Computed values

Task: estimate the transition-state theory on r2SCAN+rVV10 result for the reaction C6H6N* + H2 → aniline + H* at a full inhibitor layer of aniline (bound by aniline + OH* → C6H6N* + H2O; 2.7 per nm²) on amorphous TiO<sub>2</sub> with 4.1 OH/nm² (cell footprint 1.46 nm², gas pressure set to 10 Pa) (remark: this method missed its lab check on layers' densities and losses; one patch of a glass that a learned potential made).
Answer: log10 of the rate coefficient for desorption of the gaseous product in s⁻¹ at 250 °C 7.5 and log10 of the reaction probability per impingement at T = 250 °C -13.0

Q: What does r2SCAN on HSE06 geometries give for a boron–carbon defect pair (B<sub>Si</sub>–C<sub>i</sub>) in 4H-SiC (4H polytype, charge 0, spin 1/2, on the hexagonal site of Si, about Cs symmetry, nucleus: C with 1 C at 1.52 Å and 3 Si at 1.84 to 1.94 Å, 1.52 Å from the atom with the most spin)?
A: The atomic spin population (Voronoi partitioning) is 0.003 electrons.

Q: What does DFT-r2SCAN give for an O atom (bonded to 2 In and 1 Ga at 1.82 to 2.18 Å) in InGaZnO<sub>4</sub> in a low-density amorphous state at 4.75 g/cm³ (pristine, quenched model 1) (remark: such values missed their lab check; a learned potential made the glass)?
A: The NQCC C_Q for ¹⁷O is 4.39 MHz and the EFG tensor asymmetry is 0.31.

Q: What does r2SCAN-D4//ωB97X-D3(BJ) give for the gas-phase dissociative ionization e⁻ + TiCpF → TiF + Cp⁺ + 2 e⁻ (remark: not checked against measurements)?
A: The thermodynamic threshold energy at 0 K is 12.48 eV.

Task: estimate the PBE0-D3(BJ) result for the gas-phase reaction WCl5(OEt) → WCl5 + OEt.
Answer: interatomic distance from tungsten to the oxygen atom of the leaving ligand in the reactant 1.810 Å, total Wiberg-Mayer bond index to the leaving ligand 1.15, relaxed force constant (1/compliance constant) of the scissile bond 470 N/m, Bader charge of the leaving ligand in the reactant -0.32 e and electronic bond dissociation energy without fragment relaxation 394 kJ mol⁻¹

Q: What does RPBE give for a gold–vacancy defect pair (Au<sub>Ti</sub>–V<sub>Ti</sub>) in C54 TiSi<sub>2</sub> (at the lowest point of the migration energy curve) (remark: a rival form or path lies close; not checked against measurements)?
A: The Ω<sub>rel</sub> is 0.1 Å³.

Q: What does optB88-vdW//rev-vdW-DF2 give for B–Cl bond cleavage in adsorbed BCl on Mo(111), leaving B* and Cl* (remark: not checked against measurements)?
A: The surface reaction energy ΔE, each adsorbate in its own cell is -0.79 eV.

Q: What does DFT-r2SCAN give for an H atom (neighbours Ga at 1.63 Å (which has 4 O), Ga at 1.84 Å (5 O); nearest O at 2.43 and 2.49 Å) at an O vacancy holding one H (charge -1; as H on metal; the missing O was bonded to 2 In and 2 Ga; nearest metals Ga at 1.9 Å, Ga at 2.4 Å, In at 2.5 Å, In at 2.6 Å and In at 2.7 Å) in amorphous oxide of In and Ga in the atomic ratio 1:2 (remark: such values missed their lab check, which had only other elements; a learned potential made the glass; metals trap two of the electrons, and in HSE06 such forms are almost never as stable as charge +1)?
A: The electric quadrupole coupling constant C_Q of the ²H nucleus is 0.082 MHz and the EFG tensor asymmetry is 0.10.